## Al(CH3CH(CH2)CH3)(acac) adsorbed on Al/Rh-terminated RhAl(110), acac: acetylacetonate
rev-vdW-DF2 results
shortest bond from adsorbate Al to surface Rh: 2.50 Å
shortest bond from adsorbate Al to surface Al: 2.76 Å
shortest bond from adsorbate C to surface Rh: 2.23 Å
shortest bond from adsorbate O to surface Al: 1.87 Å
Al-C bond length within the adsorbate: 1.97 Å
longest C-C bond length within the adsorbate: 1.54 Å